{"compound": "TaWS3Se", "space_group": "Pm", "system": "two-dimensional (2D) nanosheet, thickness of 3 layers", "method": "vdW-DF2", "remark": "doubtful", "electron work function [eV]": 5.9}
{"compound": "Sr2Au4ZnSi3", "space_group": "C222", "system": "substitutional Ge impurity at the Si site (GeSi) (5-fold site), substituted fraction x = 1/9", "method": "DFT-PBEsol", "substitution energy [eV]": 0.0}
{"compound": "Ti2TaRuAl4", "space_group": "Pmm2", "system": "neutral Al-site vacancy (VAl) (site 1 of 4), vs. pure elements, 32 atoms/cell", "method": "DFT-r2SCAN", "ΔEf [eV]": 2.7}
{"compound": "Nb2B3", "space_group": "C2/c", "system": "substitutional Ti impurity at the Nb site (TiNb) (12-fold site), substituted fraction x = 1/20", "method": "DFT-r2SCAN", "near-Fermi-level density of states (DOS, window half-width ≈ 0.4 eV) [states/eV per atom]": 0.273}